DFT-HSE06 gives the Si(i) defect in beta-silicon carbide (net spin 1 μB at charge +3 and 2 μB at charge +2) (remark: the spin is unsure; depends on the cell's size) a mass-weighted displacement ΔQ between the charge states (+3/+2) of 0.33 amu^½ Å and a largest displacement of an atom between the charge states (+3/+2) of 0.02 Å.